Calculated properties

1. hydroxylated monoclinic HfO2(-111), with 2.3 terminal OH and 2.3 bridging OH per nm², O atom (in C8H11O2Si; bonded to C and Si, and to Hf of the surface; one of 2 alike) of the adsorbed product of the step O-H* + SiPh(OMe)3 → O-SiPh(OMe)2* + MeOH, coverage 0.76 per nm²: r²SCAN on r²SCAN+rVV10 geometries (remark: the product may have lower forms) Bader charge of O (ground state) -1.36 e, Bader charge of O (with the core hole, counting its charge) -0.80 e, adsorbate's gain of Bader electrons with the core hole (which overstates the charge transfer) 0.19, range of the initial-state O 1s shifts over the like atoms (highest less lowest) 0.18 eV
2. Al(CH₃)₃Br* dissociation to Al(CH₃)₃* + Br* at the (110) surface of tungsten: harmonic transition-state theory on optB88-vdW//rev-vdW-DF2 (remark: the same calculation in rev-vdW-DF2 missed its lab check on barriers; no saddle, as the path falls straight to the products; further bonds break past the saddle) log10 of the backward rate constant in s⁻¹ (300 °C, per site at unit coverages) 12.3
3. bare Cu(111), C atom (bonded to 3 H and Si; one of 3 alike) of intact adsorbed SiHMe3, coverage 1.14 per nm²: PBEsol ΔSCF on r²SCAN+rVV10 geometries (remark: not checked against measurements; the hole is probably overscreened in this small cell) core-level C 1s binding-energy shift (relative to C bonded to 3 H and Si in gaseous SiHMe3, after adding the adsorbate-free surface's work function) -0.51 eV
4. bare bixbyite In2O3(111), reaction In* + 3 HCl(g) + DME(g) → In vacancy holding 3 H + InCl3(DME)(g) (DME = 1,2-dimethoxyethane) at a top In atom (originally bonded to 5 O), 1.78 nm² cell: RPBE//r²SCAN+rVV10 (remark: not checked against measurements; the last uptake includes an O atom's return to its site) overall reaction energy per atom removed -1.98 eV
5. anatase-phase TiO₂ in which 1 Ca and 2 Ta replace Ti atoms in a cell of 8 formula units, lowest arrangement found, stress-free, space group P1, the ideal anatase cell's axes a ≤ b: DFT (PBEsol) (remark: not checked against measurements; the cell is polar, so this may be a frozen ferroelectric's response; includes local shifts around the defects) ionic polarization from formal charges 9.7 μC/cm²
6. HF surface species on a Mo₅Si₃(110) slab with silicon termination: RPBE//rev-vdW-DF2 (remark: the same calculation in rev-vdW-DF2 missed its lab check) adsorption energy (negative if bound) -0.06 eV
7. the reaction Rh(Me-amd)* + H* → Rh* + HMe-amd* on Si-terminated MnP-type RhSi(011) (axes b < a < c), HMe-amd: N,N'-dimethylacetamidine, Me-amd: N,N'-dimethylacetamidinate: RPBE//rev-vdW-DF2 (remark: this method puts whole depositions too far uphill) reaction energy (each species adsorbed separately) 0.23 eV
8. gas-phase reaction Sr(OiPr)2 → Sr(OiPr) + OiPr: a collision-limit estimate on ωB97M(2)//PBE0-D3(BJ) (remark: not checked against measurements) log10 of an upper bound on the high-pressure rate constant in s⁻¹ (200 °C) -23.6, log10 of an upper bound on the high-pressure rate constant in s⁻¹ (300 °C) -16.3, log10 of an upper bound on the high-pressure rate constant in s⁻¹ (400 °C) -11.1
9. reaction 2 MoOCl3(g) + 4 HI(g) → Mo(s) + MoO2Cl2(g) + 2 I2(g) + 4 HCl(g): optB88-vdW//rev-vdW-DF2 (remark: this method missed its lab check, putting depositions too far uphill) electronic reaction energy 0.58 eV, reaction free energy with each gas at 1 bar (200 °C) 0.47 eV, reaction free energy with each gas at 1 bar (300 °C) 0.42 eV, reaction free energy with each gas at 1 bar (400 °C) 0.38 eV
10. polar orthorhombic Hf₀.₅Zr₀.₅O₂ (space group 29) with cation-site La at 6.25% and compensating O vacancies on 1.56% of the O sublattice, (111) film at -1% biaxial strain, one quasi-random Hf15Zr15La2O63 cell: r2SCAN meta-GGA (remark: not checked against measurements) lattice constant a 5.271 Å, lattice constant b 5.063 Å, lattice constant c 5.117 Å
11. α-cristobalite SiO₂(101) surface with 4.9 single silanol groups per nm², C atom (in C8H14HfNO; bonded to 3 H and O) of the adsorbed product of the step O-Hf(C5H5)(NMe2)2* + MeOH → O-Hf(C5H5)(NMe2)(OMe)* + HNMe2 (earlier: HfCp(NMe2)3 binds at O-H and loses NMe2 as HNMe2), coverage 0.61 per nm²: PBEsol ΔSCF on r²SCAN+rVV10 geometries (remark: not checked against measurements; the product may have lower forms) core-level C 1s binding-energy shift (relative to C bonded to 3 H and O in gaseous MeOH) -0.58 eV
12. single Rh atom on freestanding pristine monolayer 1T-PtSe₂, where it lands, in a periodic sheet of 48 atoms: HSE06+rVV10 on r²SCAN+rVV10 geometries highest filled level relative to the vacuum (on the atom's side) -5.01 eV, lowest empty level relative to the vacuum (on the atom's side) -4.31 eV
13. reaction SiBr3Cl* → SiBr2Cl* + Br* on Si-terminated ZrSi2(021) (axes c < a < b): optB88-vdW//rev-vdW-DF2 (remark: the same calculation in rev-vdW-DF2 missed its lab check) activation barrier from the adsorbed reactant 0.16 eV, energy of the transition state relative to the gas-phase reactant -0.44 eV
14. SiClF₃* on Si-terminated PtSi(011) (setting with b < a < c): rev-vdW-DF2 zero-point energy change on adsorption 0.02 eV, net Bader charge on the adsorbate -0.05 e, work function change on adsorption (one adsorbate per 1.58 nm²) 0.00 eV, highest harmonic wavenumber of the adsorbate 961 cm-1
15. dissociation of adsorbed cyclo[CH(SiI₂)CHCHCHCH] into adsorbed Cp and SiI₂ on the Ni-terminated (100) surface of δ-Ni₂Si (lattice parameters b < a < c): harmonic transition-state theory on rev-vdW-DF2 (remark: this method missed its lab check on barriers) log10 of the forward rate constant in s⁻¹ (200 °C) -0.2, log10 of the forward rate constant in s⁻¹ (300 °C) 2.4, log10 of the forward rate constant in s⁻¹ (400 °C) 4.2
16. Ru in Fm3̄m, no. 225, substitutional Ir on the Ru site at the (111) intrinsic stacking fault, relative to its site in the bulk: RPBE on rescaled r²SCAN geometries (VASP) (remark: not checked against measurements) site energy (1.1 Å from the fault's middle, in hexagonal stacking) 0.167 eV, site energy (3.2 Å from the fault's middle, in cubic stacking) 0.046 eV, site energy (5.4 Å from the fault's middle, in cubic stacking) -0.002 eV
17. CH₃C(CH₂)OH on the (211) surface of iridium: rev-vdW-DF2 zero-point energy change on adsorption 0.03 eV, net Bader charge on the adsorbate 0.00 e, work function change on adsorption (one adsorbate per 1.09 nm²) -0.76 eV, highest harmonic wavenumber of the adsorbate 3488 cm-1
18. a-InGaO (In:Ga = 3:1), Ga atom (neighbours O at 1.82, 1.83 and 1.83 Å; H at 1.54 Å; nearest metal Ga at 2.87 Å; 1.54 Å from the defect) at an O vacancy holding two H (charge 0; as two H on metals; the missing O was bonded to 1 In and 2 Ga; nearest metals Ga at 1.9 Å, Ga at 2.0 Å, In at 2.3 Å, In at 3.2 Å and Ga at 3.2 Å): LAK ΔSCF on r²SCAN geometries (remark: not checked against measurements; a learned potential made the glass) core-level Ga 2p binding-energy shift (relative to its element's mean in the defect-free film) 0.15 eV
19. CH₃CH₂CH₂* dissociation to CH₃CHCH₂* + H* at the (211) surface of rhodium: RPBE//rev-vdW-DF2 (remark: not checked against measurements) reaction energy (each species adsorbed separately) -0.38 eV
20. t-phase Hf₀.₅Zr₀.₅O₂ (P42/nmc) with 6.25% Gd (cation-site basis) and 1.56% compensating O vacancies (O-site basis), stress-free, one quasi-random Hf15Zr15Gd2O63 cell: r2SCAN meta-GGA (remark: not checked against measurements; the tetragonal cell is distorted, and is tetragonal only on average; the cell is held, and may deform if free) mean optical permittivity 4.84
21. amorphous In-Ga-Zn oxide (In:Ga:Zn = 1:4:1), In atom (bonded to 5 O; to 6 O without the defect; 2.82 Å from the defect) at an O vacancy (charge +2; the missing O was bonded to 1 In and 2 Ga; nearest metals Ga at 1.7 Å, Ga at 2.1 Å, In at 2.8 Å, Zn at 3.0 Å and Ga at 3.4 Å): LAK on r²SCAN geometries (remark: such values missed their lab check, which had only other elements; a learned potential made the glass) quadrupole coupling C_Q of ¹¹⁵In -257 MHz
22. gas-phase reaction CHF3 → CHF2 + F: ωB97M-V//PBE0-D3(BJ) (remark: not checked against measurements) reaction enthalpy at 298 K 530.1 kJ/mol
23. the gas-phase reaction CH3CH2OH + cyclo[OSiH2OSiH2] → CH3CH2OSiH2OSiH2OH, second reactant: a molecular model of a siloxane ring of two Si; surface modeled: silica: ωB97X-D3(BJ) H-O distance (reacting bond in the first reactant) 0.96 Å, H-O Mayer bond order (reacting bond in the first reactant) 0.98, Si-O distance (reacting bond in the second reactant) 1.68 Å, Si-O Mayer bond order (reacting bond in the second reactant) 1.06, Hirshfeld charge on the Si at the reaction site in the second reactant 0.5 e
24. amorphous Al₂O₃ surface bearing 7.2 OH groups per nm², reaction AlMe3 → AlMe2* + Me* (AlMe3 = trimethylaluminium) at a full inhibitor layer of acetic acid (bound by AcOH + OH* → C2H3O2* + H2O; 5.4 per nm²), less one molecule per cell,, 1.11 nm² cell, gas at 10 Pa: transition-state theory on HSE06-D3(BJ)//r²SCAN+rVV10 (remark: not checked against measurements; from a constrained structure, not a true saddle; one patch of a glass that a learned potential made; the reference layer relaxed to a lower form; the slab has a lower form; with estimated vibrations) log10 of the rate constant of the reaction from the adsorbed state in s⁻¹ (250 °C) -10.8
25. NH₂/OH/NH-terminated amorphous Si₂N₂O (1.7, 3.4 and 3.4 groups/nm², respectively), reaction O-H* + SiH3Cl → O-SiH3* + HCl, 1.18 nm² cell: r²SCAN+rVV10 (remark: not checked against measurements; its edge-sharing tetrahedra may be unusually reactive; one patch of a glass that a learned potential made; the slab has a lower form) reaction energy (from the separated reactants to the adsorbed products) -0.39 eV, reaction energy (from the separated reactants to the separated products) -0.22 eV, desorption energy of the gaseous product 0.17 eV
26. O-covered TiN(111) (1 ML O in the sites the next N layer would occupy), 1/3 of the O carrying H, reaction O-H* + Ru(EtCp)(NC4H4) → O-Ru(EtCp)* + pyrrole (Ru(EtCp)(NC4H4) = (ethylcyclopentadienyl)(pyrrolyl)ruthenium), 0.93 nm² cell, gas at 10 Pa: transition-state theory on r²SCAN+rVV10 (remark: this method missed its lab check on sticking probabilities; a higher saddle may lie on the way; an unconfirmed saddle) log10 of the net rate per site in s⁻¹, ignoring competing reactions (150 °C) -5.7, log10 of the net rate per site in s⁻¹, ignoring competing reactions (250 °C) -4.2, log10 of the net rate per site in s⁻¹, ignoring competing reactions (350 °C) -3.7, log10 of the net rate per site in s⁻¹, ignoring competing reactions (450 °C) -3.3
27. a-InGaO (In:Ga = 1:5), Ga atom (bonded to 4 O; 3.11 Å from the defect) at interstitial H (charge -1; as H on metal; nearest metals Ga at 1.6 Å, Ga at 2.6 Å, Ga at 3.1 Å, Ga at 3.2 Å and Ga at 3.3 Å): r2SCAN meta-GGA (remark: such values missed their lab check; a learned potential made the glass; usually not the lowest form at this charge) quadrupole coupling C_Q of ⁷¹Ga -10.1 MHz, field-gradient asymmetry η 0.27
28. reaction Rh(C2H4)(Cp)* → Rh(C2H4)* + (Cp)* on Al/Rh-terminated RhAl(110): harmonic transition-state theory on RPBE//rev-vdW-DF2 log10 of the forward rate constant in s⁻¹ (200 °C) 11.2, log10 of the forward rate constant in s⁻¹ (300 °C) 11.6, log10 of the forward rate constant in s⁻¹ (400 °C) 12.0, log10 of the backward rate constant in s⁻¹ (300 °C, per site at unit coverages) 8.9
29. gas-phase dissociation Rh(Me-amd)2 → Rh(Me-amd) + Me-amd, Me-amd: N,N'-dimethylacetamidinato: B2GP-PLYP-D3(BJ)//ωB97X-D3(BJ) (remark: not checked against measurements; a ground state's spin is unsure; spin-contaminated) bond dissociation energy at 0 K 4.22 eV
30. an isolated pair of neutral Sc and I atoms, lowest electronic state found, spin-unrestricted: scalar-relativistic r²SCAN net number of unpaired spins (0.25 Å apart) 2, net number of unpaired spins (0.4 Å apart) 2, net number of unpaired spins (0.5 Å apart) 0.00, net number of unpaired spins (0.6 Å apart) 0.00, net number of unpaired spins (0.7 Å apart) 0.00, net number of unpaired spins (0.8 Å apart) 0.00
31. Ru(EtCp)2 adsorbed on bare rutile SnO2(110), coverage 0.78 per nm², intact: HSE06-D3//r²SCAN+rVV10 (remark: not checked against measurements; depends on the slab's thickness) adsorption energy (negative if bound) -1.79 eV
32. Heusler Ag₂InLi, r2SCAN structure: LAK ballistic conductance per area (across the (001) plane) 0.803 ×10¹⁵ S/m², ballistic conductance per area (across the (110) plane) 0.775 ×10¹⁵ S/m², ballistic conductance per area (across the (111) plane) 0.803 ×10¹⁵ S/m²